First-principles data

compound	case	theory	remark	result
anatase-type TiO$_{2}$ with 4 substitutional Sb and 1 vacancy, all on the Ti sublattice, per 16-formula-unit cell	most stable of the configurations tested, unstressed, P1 space group, axes in the ideal anatase setting with a ≤ b	DFT (LDA)	not checked against measurements; includes local shifts around the defects	mean polar displacement of Ti along a 0.009 Å; mean polar displacement of Ti along b 0.007 Å; mean polar displacement of Ti along c 0.000 Å; ionic polarization from formal charges 1.5 μC/cm²
anatase TiO2 with 1 In for Ti and 1 Cl for O in 16 formula units	lowest arrangement found, stress-free, space group Pm, the ideal anatase cell's axes a ≤ b	DFT (LDA)	not checked against measurements; includes local shifts around the defects	mean polar displacement of Ti along a 0.033 Å; mean polar displacement of Ti along b 0.000 Å; mean polar displacement of Ti along c 0.002 Å
anatase TiO2 with 1 In for Ti and 1 F for O in 16 formula units	lowest arrangement found, stress-free, space group Pmm2, the ideal anatase cell's axes a ≤ b	r2SCAN+rVV10	not checked against measurements; includes local shifts around the defects	mean polar displacement of Ti along a 0.000 Å; mean polar displacement of Ti along b 0.000 Å; mean polar displacement of Ti along c 0.017 Å
anatase cell of 16 TiO$_{2}$ units with lanthanum replacing 1 of the titanium atoms and 1 Li in the interstices	most stable of the configurations tested, unstressed, P1 space group, axes in the ideal anatase setting with a ≤ b	r2SCAN+rVV10	not checked against measurements; includes local shifts around the defects	mean polar displacement of Ti along a 0.013 Å; mean polar displacement of Ti along b 0.012 Å; mean polar displacement of Ti along c 0.001 Å